Calculated properties

We ran B2GP-PLYP-D3(BJ)//ωB97X-D3(BJ) on the gas-phase dissociative electron attachment e⁻ + TeMe(NHMe) → Te(NHMe)⁻ + CH3 (remark: not checked against measurements) and found that its thermochemical threshold Eth(0 K) is 0.55 eV.
We ran ωB97M-V//ωB97X-D3(BJ) on the gas-phase dissociative electron attachment e⁻ + BH2(tBu) → BH(tBu) + H⁻ (remark: not checked against measurements) and found that its thermochemical threshold Eth(0 K) is 3.74 eV.
When the gas-phase dissociative ionization e⁻ + MoOCl(OiPr) → MoCl(OiPr)⁺ + O + 2 e⁻ is calculated with ωB97M-V//ωB97X-D3(BJ) (remark: not checked against measurements), the thermochemical threshold Eth(0 K) is 13.88 eV.
When e + MoSF₃ → S + MoF₃+ + 2e (dissociative ionization, gas phase) is calculated with PBE0-D3(BJ)//ωB97X-D3(BJ) (remark: not checked against measurements), the thermochemical threshold Eth(0 K) is 13.31 eV.
When the gas-phase dissociative ionization e⁻ + WF6(NHMe2) → WF6⁺ + HNMe2 + 2 e⁻ is calculated with r2SCAN-D4//ωB97X-D3(BJ) (remark: not checked against measurements), the thermochemical threshold Eth(0 K) is 14.42 eV.
When the gas-phase dissociative ionization e⁻ + Hacac → CH3CCHC(O)CH3 + OH⁺ + 2 e⁻ (parent molecule: acetylacetone (enol)) is calculated with ωB97M-V//ωB97X-D3(BJ), the thermochemical threshold Eth(0 K) is 18.15 eV.
We ran r2SCAN-D4//ωB97X-D3(BJ) on the gas-phase ion-pair formation e⁻ + Zn(SiCl3)Cl → Zn(SiCl3)⁺ + Cl⁻ + e⁻ (remark: not checked against measurements) and found that its thermochemical threshold Eth(0 K) is 8.26 eV.
We ran r2SCAN-D4//ωB97X-D3(BJ) on the gas-phase dissociative ionization e⁻ + CuCp2 → CuCp⁺ + Cp + 2 e⁻ (remark: not checked against measurements) and found that its thermochemical threshold Eth(0 K) is 9.79 eV.
We ran B2GP-PLYP-D3(BJ)//ωB97X-D3(BJ) on the CF₃⁺ + CH₂⁻ channel in the electron-impact ion-pair dissociation of gas-phase CF₃CH₂ (parent molecule: 2,2,2-trifluoroethyl radical) (remark: not checked against measurements) and found that its thermochemical threshold Eth(0 K) is 13.03 eV.
When the gas-phase ion-pair formation e⁻ + AlH(OEt) → Al(OEt)⁺ + H⁻ + e⁻ is calculated with ωB97M-V//ωB97X-D3(BJ) (remark: not checked against measurements), the thermochemical threshold Eth(0 K) is 9.27 eV.
When dissociative electron capture by gaseous TaFCl₂ to give TaCl₂⁻ and atomic fluorine is calculated with PBE0-D3(BJ)//ωB97X-D3(BJ) (remark: not checked against measurements; a ground state's spin is unsure), the thermochemical threshold Eth(0 K) is 4.90 eV.
We ran CCSD(T)//ωB97X-D3(BJ) on the gas-phase dissociative electron attachment e⁻ + SnHMe3 → SnMe3⁻ + H (remark: not checked against measurements) and found that its thermochemical threshold Eth(0 K) is 1.64 eV.
When the gas-phase dissociative ionization e⁻ + RhCl(PF3) → RhCl + PF3⁺ + 2 e⁻ is calculated with B2GP-PLYP-D3(BJ)//ωB97X-D3(BJ) (remark: not checked against measurements; a ground state's spin is unsure), the thermochemical threshold Eth(0 K) is 13.17 eV.
When the dipolar dissociation (DD) channel e⁻ + CHBrI₂ → Br⁻ + [CHI₂]⁺ + e⁻ (gas phase) is calculated with B2GP-PLYP-D3(BJ)//ωB97X-D3(BJ) (remark: not checked against measurements), the thermochemical threshold Eth(0 K) is 6.93 eV.
When the reaction NH₂(g) + e⁻ → NH(g) + H⁻(g) is calculated with PBE0-D3(BJ)//ωB97X-D3(BJ) (remark: not checked against measurements), the thermochemical threshold Eth(0 K) is 3.32 eV.
We ran CCSD(T)//ωB97X-D3(BJ) on the Sr(O₂CH)⁺ + O₂CH⁻ channel in the electron-impact ion-pair dissociation of gas-phase Sr(O₂CH)₂ (remark: not checked against measurements) and found that its thermochemical threshold Eth(0 K) is 7.32 eV.
We ran CCSD(T)//ωB97X-D3(BJ) on the gas-phase dissociative electron attachment e⁻ + GaH(NMe2) → GaH⁻ + NMe2 (remark: not checked against measurements) and found that its thermochemical threshold Eth(0 K) is 1.58 eV.
When the gas-phase dissociative ionization e⁻ + Ni(CO)(PMe3) → Ni(CO) + PMe3⁺ + 2 e⁻ is calculated with r2SCAN-D4//ωB97X-D3(BJ) (remark: not checked against measurements), the thermochemical threshold Eth(0 K) is 9.65 eV.
When dissociative electron capture by gaseous ScCl₃(PH₃) to give ScCl₂(PH₃)⁻ and atomic chlorine is calculated with CCSD(T)//ωB97X-D3(BJ) (remark: not checked against measurements; a ground state's spin is unsure), the thermochemical threshold Eth(0 K) is 4.67 eV.
When the gas-phase dissociative electron attachment e⁻ + ZnEt(iPr) → ZnEt⁻ + iPr is calculated with B2GP-PLYP-D3(BJ)//ωB97X-D3(BJ) (remark: not checked against measurements), the thermochemical threshold Eth(0 K) is 1.82 eV.
When the gas-phase ion-pair formation e⁻ + InCl2(OSiMe3) → InCl(OSiMe3)⁺ + Cl⁻ + e⁻ is calculated with B2GP-PLYP-D3(BJ)//ωB97X-D3(BJ) (remark: not checked against measurements), the thermochemical threshold Eth(0 K) is 7.67 eV.
When the gas-phase dissociative ionization e⁻ + TaMeCl2 → TaMeCl + Cl⁺ + 2 e⁻ is calculated with CCSD(T)//ωB97X-D3(BJ) (remark: not checked against measurements; a ground state's spin is unsure), the thermochemical threshold Eth(0 K) is 17.99 eV.
We ran CCSD(T)//ωB97X-D3(BJ) on the dipolar dissociation (DD) channel e⁻ + AlBr₂ → Br⁻ + [AlBr]⁺ + e⁻ (gas phase) (remark: not checked against measurements) and found that its thermochemical threshold Eth(0 K) is 8.10 eV.
We ran r2SCAN-D4//ωB97X-D3(BJ) on the gas-phase dissociative electron attachment e⁻ + GeMe(NH2) → Ge(NH2) + CH3⁻ (remark: not checked against measurements) and found that its thermochemical threshold Eth(0 K) is 2.67 eV.